Simulation summary

B2 HfRu [Pm-3m], (110) surface, 13.6 Å film
functional: GGA-PBE
remark: doubtful: it includes the strain energy of another functional's geometry
specific surface energy: 2.34 J m⁻²

monoclinic Mg₂Zn [C2/c]
functional: GGA-PBE
average DOS within approximately ±0.2 eV of the Fermi level: 0.313 states/eV per atom

trigonal AgAl(101̄0) surface [P3̄m1], 5.1 Å thick
functional: WC
remark: doubtful: it includes the strain energy of another functional's geometry
specific surface energy: 0.94 J m⁻²

rhombohedral Hg₄ZnS₅(112̄0) surface [R3m], 4.2 Å thick
functional: GGA-PBE
mean nearest-neighbour distance: 2.431 Å
extent of the slab's atomic coordinates along the surface normal: 2.534 Å
separation of the closest pair of atoms: 2.267 Å

monoclinic Hf₃S₄Se₂ [C2/m], nanosheet, 2 layers thick
functional: PBE+D3(BJ)
remark: doubtful
electron band mass: 0.40 m₀

orthorhombic SrCaCu₃O₅ [Imm2]
functional: GGA-PBEsol
remark: doubtful
average DOS within approximately ±0.4 eV of the Fermi level: 0.442 states/eV per atom

CdZn2Te3 [I-4m2], (100) surface, 8.8 Å film
functional: GGA-PBE
valence band maximum below the vacuum level: 5.13 eV

CuNi [P4/mmm]
functional: GGA-PBEsol
calculated bandgap energy: 0.00 eV

theta-TaN [P-6m2], (11-20) surface, 8.8 Å film
functional: LDA
work function Φ: 4.66 eV
experimental value: TaN (phase not stated): work function 4.3 eV (film, approximate, gate metal)

tetragonal rutile VO₂, Cr substituting for vanadium (Cr_V), 1 out of 8
functional: GGA-PBE
lattice parameter a: 4.577 Å
unit cell dimension c: 2.851 Å
mean dopant-site bond length (CN = 6): 1.950 Å
lattice volume change on a per-atom basis: -0.256 %

BaMgC2O6 [R-3m]
functional: r²SCAN
calculated bandgap energy: 4.70 eV

tetragonal PtNi₃Al₄ [P4/mmm], neutral Al-site vacancy (V_Al) (13-fold site), 32-atom supercell
functional: r²SCAN
average DOS within approximately ±0.4 eV of the Fermi level: 0.422 states/eV per atom

hexagonal AgCuAl₂(112̄0) surface [P6̄m2], 4.3 Å thick
functional: GGA-PBEsol
work function Φ: 4.41 eV

Ge₃H, nanosheet, outermost H replaced by Br
functional: WC
calculated minimum direct band gap: 0.237 eV

HfSn₃Se₃S₅, nanosheet
functional: GGA-PBEsol
valence band maximum below the vacuum level: 6.18 eV

CdZn2S3 [I-4m2], As substituting for S (next to 2 Cd and 2 Zn), 1 in 15
functional: LDA
remark: doubtful: it includes the strain energy of another functional's geometry
substitution energy: 2.70 eV

B3 AlAs(110) surface, 10.0 Å thick
functional: r²SCAN
valence band maximum below the vacuum level: 5.62 eV
experimental value: AlAs (F-43m): ionisation energy 6 eV

theta-Al₂O₃(001) surface, 16.4 Å thick
functional: MACE-MPA-0+D3(BJ) (machine-learned potential)
specific surface energy: 1.75 J m⁻²
experimental value: Al2O3 (phase not stated): mean surface energy 0.905 J/m² (polycrystal)

orthorhombic Ge₄Se₃Te [Cmc2₁]
functional: rev-vdW-DF2
cell volume per atom: 24.9 Å3/atom

tetragonal Ba₂ZrTiO₆ [P4mm]
functional: GGA-PBEsol
cell volume per atom: 13.8 Å3/atom

tetragonal InGa₆YN₈ [P4̄2m], Si substituting for Ga (Si_Ga) (site 1 of 3), 1 out of 12
functional: GGA-PBE
lattice parameter a: 4.704 Å
unit cell dimension c: 9.375 Å
mean dopant-site bond length (CN = 4): 1.808 Å
lattice volume change on a per-atom basis: -0.418 %

Al5P2As3 [Cm]
functional: GGA-PBE
lattice parameter a: 6.906 Å
b lattice parameter: 3.988 Å
unit cell dimension c: 16.44 Å

EuRh2As2 [I4/mmm]
functional: r²SCAN
remark: doubtful: it includes the strain energy of another functional's geometry
enthalpy of formation: -0.91 eV atom⁻¹

orthorhombic HfTiC [Cmmm], Ag substituting for Ti (Ag_Ti), 1 out of 8
functional: GGA-PBEsol
average DOS within approximately ±0.4 eV of the Fermi level: 0.592 states/eV per atom